Simulation summary

| crystal | theory | interface energy [J/m^2] |
|---|---|---|
| RhGa–AlGaSb$_{2}$(001) interface | r2SCAN | 0.59 |